Calculated properties

Q: What does DFT (PBEsol) give for monoclinic Cs<sub>2</sub>PdIClBr<sub>2</sub> [Pm, #6]?
A: The hole mass (harmonic mean over directions) is 2.281 m_e, the shear modulus (Hill average) is 5.72 GPa, the Young's modulus (Hill average) is 14.28 GPa, the Poisson's ratio (Hill average) is 0.249 and the longitudinal speed of sound in a polycrystal is 2.058 km/s.

Q: What does DFT (r2SCAN) give for monoclinic CaLaAgSe<sub>3</sub> [P2<sub>1</sub>/m, #11] (remark: doubtful)?
A: The hole mass (harmonic mean over directions) is 0.909 m_e.

Q: What does DFT (r2SCAN) give for monoclinic Al<sub>8</sub>C<sub>2</sub>S<sub>7</sub>O [Cm, #8] (-1.5% equibiaxial strain in (010))?
A: The hole mass (harmonic mean over directions) is 1.239 m_e, the energy relative to the unstrained cell is 3.260 meV/atom and the mean in-plane stress, positive in tension is -1.844 GPa.

Q: What does PBEsol+D3(BJ) give for cubic tin disulfide [Fd-3m, #227]?
A: The hole mass (harmonic mean over directions) is 0.710 m_e.

Task: estimate the HISS result for triclinic C<sub>14</sub>H<sub>12</sub>F<sub>12</sub>I<sub>2</sub>N<sub>2</sub> [P-1, #2] (P = 6 GPa) (remark: doubtful).
Answer: hole mass (harmonic mean over directions) 3.007 m_e

Q: What does rSCAN give for Al2SSe2 [I41md] (-2.4% uniaxial strain along [110])?
A: The hole mass (harmonic mean over directions) is 0.669 m_e.

Q: What does r²SCAN+rVV10 give for monoclinic Al<sub>2</sub>Se<sub>5</sub> [C2/m, #12] (P = 4.5 GPa) (remark: doubtful)?
A: The hole mass (harmonic mean over directions) is 0.803 m_e.

Q: What does DFT (r2SCAN) give for orthorhombic KAgO<sub>2</sub> [Pmmm, #47] (-3% biaxial strain in (001), no Poisson relaxation) (remark: doubtful)?
A: The hole mass (harmonic mean over directions) is 1.647 m_e.

Task: estimate the DFT (PBEsol) result for ScGa2AlN4 [Pmm2].
Answer: hole mass (harmonic mean over directions) 1.414 m_e, shear modulus (Hill average) 74.86 GPa, Young's modulus (Hill average) 196.7 GPa, median energy of the optical transitions 6.383 eV and Poisson's ratio (Hill average) 0.314

Q: What does DFT (r2SCAN) give for monoclinic YAgSe<sub>2</sub> [C2/m, #12] (+1.5% equibiaxial strain in (100))?
A: The hole mass (harmonic mean over directions) is 0.679 m_e, the energy relative to the unstrained cell is 3.030 meV/atom and the mean in-plane stress, positive in tension is 1.252 GPa.

Task: estimate the DFT (PBEsol) result for Al7GaP2As6 [Pmm2] (remark: doubtful).
Answer: hole mass (harmonic mean over directions) 0.252 m_e

Task: estimate the DFT (r2SCAN) result for tetragonal Ca<sub>4</sub>SnTe<sub>5</sub> [I4/mmm, #139] (P = 4.5 GPa).
Answer: hole mass (harmonic mean over directions) 0.075 m_e

Q: What does GLLB-SC give for a freestanding sheet of indium monoselenide (+1.6% uniaxial strain along the shortest lattice vector, other dimensions fixed) (remark: doubtful)?
A: The hole mass (harmonic mean over directions) is 3.779 m_e.

Task: estimate the r²SCAN+D3(BJ)-ATM result for monoclinic C<sub>7</sub>H<sub>3</sub>F<sub>2</sub>N [P2<sub>1</sub>/m, #11] (P = 6 GPa).
Answer: hole mass (harmonic mean over directions) 1.997 m_e

Task: estimate the GLLB-SC result for Te₂SeSO₈ [No. 8] (uniaxial strain ∥ [010]: +1%) (remark: doubtful).
Answer: hole mass (harmonic mean over directions) 4.412 m_e

Task: estimate the SCAN result for triclinic C<sub>8</sub>H<sub>6</sub>I<sub>4</sub> [P-1, #2] (P = 4.5 GPa).
Answer: hole mass (harmonic mean over directions) 0.818 m_e